crystal  symmetry  case  method  result
B<sub>3</sub>N<sub>2</sub>P  #8  +1.2% [010] uniaxial strain  DFT (PBEsol)  distance from boron to the furthest atom in its first coordination sphere 1.679 Å; mean transverse strain ε<sub>trans</sub> -0.137 %
Co<sub>3</sub>Ni<sub>5</sub>B<sub>4</sub>  #38  -  DFT (PBE)  distance from boron to the furthest atom in its first coordination sphere 2.265 Å